AlGa₃O₆ in R-3, point defect Mg_{Al} | DD-RSH-CAM | free-to-bound emission linewidth at room temperature (electron capture in charge state 0) 0.81 eV
In₂Li₂SiSe₆ in Cc, point defect In_{Si} | r2SCAN+rVV10 with HSE06 band edges | free-to-bound emission linewidth at room temperature (electron capture in charge state 0) 0.36 eV